DFT results

- Cs2GeF6 [#225]: r²SCAN wavenumber of the highest-lying longitudinal polar phonon 618 cm-1
- AlNi2Tm2 [#71]: r²SCAN percent a-axis strain at 1% volumetric strain 0.25, relative change in lattice constant b (%) for a volume expansion of 1% 0.34, percentage lattice strain Δc/c at 1% volume dilatation 0.40